DFT results

Within RPBE ΔSCF on r2SCAN+rVV10 geometries, a C atom (bonded to 3 H and S) of intact adsorbed MeSO3H on bare Mo(110) (coverage 0.89 per nm²) (remark: its lab check passed, but had no case like this; at best metastable, as a reacted form is lower; the hole is probably overscreened in this small cell; a charge-transfer final state, so the main line may lie higher) is found to have a C 1s core-level binding energy (CLBE, Fermi-level reference, aligned to one measured peak) of 287.09 eV. The reaction Cl* + H* → HCl(g) (recombinative desorption) with one atom from each of two neighbouring top atoms that aren't dimerised (SiH-Cl and GeH-H) on otherwise H-terminated Si(001)-(2×1) (2.36 nm² surface cell) was studied in rev-vdW-DF2//r2SCAN+rVV10 (remark: not checked against measurements), where its ΔE to the non-interacting products (reaction energy) equals 0.73 eV, its ΔE$_{rxn}$ (adsorbed products, before desorption) equals 0.60 eV and its desorption energy of the gas-phase product equals 0.14 eV. Within ωB97X-D3(BJ), gaseous SiF3(OiPr)⁺ (doublet, cation of: trifluoro(isopropoxy)silane) is found to have a highest Hirshfeld-partitioned spin population at a single F center of 0.01 and a Hirshfeld spin on the isopropoxo ligand of 0.97. the isolated neutral Fe–Os diatomic system (lowest electronic state found, unrestricted calculation) was studied in scalar-relativistic r2SCAN, where its N↑ − N↓ at 1.3 Å separation equals 2, its N↑ − N↓ at 1.4 Å separation equals 2, its N↑ − N↓ at 1.5 Å separation equals 2, its N↑ − N↓ at 1.6 Å separation equals 4, its N↑ − N↓ at 1.8 Å separation equals 4 and its N↑ − N↓ at 2 Å separation equals 6. Within r2SCAN+rVV10, polar orthorhombic HfO$_{2}$ doped with 3.12% Ca (cation-site basis) with both compensating (1.56%) and uncompensated (1.56%) vacancies on the O sites (mechanically free, single SQS configuration Hf$_{31}$CaO$_{62}$, uniform polarization flip, spacer layers turn polar and polar layers turn into spacers) is found to have a volume per cation at the transition state of 33.18 Å^3 and a calculated bandgap energy (at the transition state) of 1.8 eV. the gas-phase reaction Ta(OtBu)5 + NH3 → Ta(NH2)(OtBu)4 + tBuOH was studied in transition-state theory on ωB97M(2)//PBE0-D3(BJ) (remark: not checked against measurements; the saddle lies below the separated products; the barrier from the reactants' complex may be much higher), where its log10 of the pseudo-first-order rate constant in s⁻¹ at 100 Pa of co-reactant and 200 °C equals -0.6, its log10 of the pseudo-first-order rate constant in s⁻¹ at 100 Pa of co-reactant and 300 °C equals -0.2 and its log10 of the pseudo-first-order rate constant in s⁻¹ at 100 Pa of co-reactant and 400 °C equals 0.1. an unsupported (111) nanosheet comprising 5 cationic layers of m-Hf$_{0.5}$Zr$_{0.5}$O$_{2}$ (P21/c) (2 H$_{2}$O adsorbed on each side of the slab per 49 Å² cell, alternating Hf and Zr cation planes) was studied in r2SCAN+rVV10 (remark: not checked against measurements; sensitive to the arrangement of H), where its (d_1,2 − d$_{bulk}$)/d$_{bulk}$ for cation planes numbered from the face with higher E$_{vac}$ equals 0.4 %, its (d_2,3 − d$_{bulk}$)/d$_{bulk}$ for cation planes numbered from the face with higher E$_{vac}$ equals 0.2 %, its (d_3,4 − d$_{bulk}$)/d$_{bulk}$ for cation planes numbered from the face with higher E$_{vac}$ equals 0.2 % and its (d_4,5 − d$_{bulk}$)/d$_{bulk}$ for cation planes numbered from the face with higher E$_{vac}$ equals 0.3 %. The reaction O-Si(nPr)(OMe)2* + H2O + H2O → O-Si(nPr)(OH)(OMe)* + MeOH + H2O (co-reactant's ligand exchange; following O-H* + Si(nPr)(OMe)3 → O-Si(nPr)(OMe)2* + MeOH; the grafted Si is bonded to one O of the surface) on OH-terminated α-cristobalite SiO$_{2}$(101), 4.9 single SiOH/nm² (1.63 nm² surface cell) was studied in r2SCAN+rVV10 (remark: this method missed its lab check on barriers), where its forward reaction barrier from the adsorbed state equals 1.29 eV, its ΔE$_{TS}$ with reactants at infinite separation as reference equals 0.05 eV, its reverse barrier from the adsorbed products equals 1.08 eV and its overall energy barrier including desorption (largest rise from any state to a later one) equals 1.30 eV. Within HSE, substitutional Si on the Al site (SiAl) in wurtzite AlN in P6$_{3}$mc, #186 (net charge 0, electron spin 1/2, roughly Cs local symmetry) (remark: this charge is never the stable one) is found to have a summed spin population Σρ(Al) of 0.39 electrons, a summed spin population Σρ(N) of 0.38 electrons and a summed spin population Σρ(Si) of 0.23 electrons. The 24 Ga atoms in InGaZnO$_{4}$ in a low-density amorphous state at 5.24 g/cm³ (defect-free, melt-quenched sample 8) was studied in r²SCAN (remark: not checked against measurements; a learned potential made the glass), where its rms deviation of per-atom initial-state Ga 1s shifts from their mean equals 0.20 eV, its minimum initial-state ΔBE(Ga 1s) referenced to the average BE equals -0.39 eV and its highest initial-state Ga 1s core-level shift (CLS) with respect to the atoms' mean binding energy equals 0.31 eV. Within r²SCAN, the hcp Ru(0001) / hcp Ru(0001) interface with 3.5 Si atoms per nm² inserted (stack given from the bottom upwards, close-packed rows aligned) (remark: an idealized interface) is found to have an average Bader charge of Si atoms in the interlayer of 0.33 e and a minimum Si-Ru distance of 2.61 Å. Within scalar-relativistic r2SCAN, an isolated pair of neutral Fe and Nb atoms (lowest electronic state found, classical scattering by the repulsive part of the potential, by centre-of-mass energy) (remark: not checked against measurements) is found to have a transport cross-section σ$_{tr}$ at E = 100 eV of 3.50 Å², a transport cross-section σ$_{tr}$ at E = 300 eV of 2.31 Å², a transport cross-section σ$_{tr}$ at E = 1000 eV of 1.35 Å² and a transport cross-section σ$_{tr}$ at E = 3000 eV of 0.707 Å². one Al atom on free-standing monolayer GaS with one S vacancy in the upper face was studied in RPBE on r2SCAN+rVV10 geometries (remark: not checked against measurements; a lower state that displaces an atom of the sheet isn't counted), where its activation energy for penetration of the sheet from its lowest-energy site equals 1.39 eV. the gas-phase reaction Y(nPr)Cl2 → YCl2 + nPr was studied in PBE0-D3(BJ), where its d$_{reactant}$(Y-C), leaving ligand equals 2.287 Å, its total Wiberg-Mayer bond order to the leaving ligand equals 0.78, its reciprocal of the compliance constant of the bond that breaks equals 168 N/m, its q$_{Bader}$(leaving ligand) in the reactant equals -0.57 e and its electronic dissociation energy to frozen fragments equals 314 kJ/mol. F bound to the Pd vacancy in Pd$_{2}$Si in P$\bar{6}$2m, #189 (energetically most favorable Pd site) was studied in PBEsol on rescaled r2SCAN geometries (remark: not checked against measurements), where its log10 of the vacancy concentration per host atom required to trap 50% of the F at 100 °C equals -14.8, its log10 of the vacancy concentration per host atom required to trap 50% of the F at 400 °C equals -8.6 and its log10 of the vacancy concentration per host atom required to trap 50% of the F at 800 °C equals -5.8. A primary Si recoil in SiGe in F$\bar{4}$3m, #216 (one simulation of a primary knock-on atom with 4 bonds to germanium, 0 K cell of 144 atoms, launched with 9.95 eV roughly 3° off [$\bar{1}$$\bar{1}$$\bar{1}$] and 68° from head-on toward a bonded neighbor, launch line passing 2.1 Å from the germanium atom 4.1 Å ahead) was studied in r2SCAN molecular dynamics, where its E$_{kin}$ of the PKA at 415.33 fs equals 0.01 eV.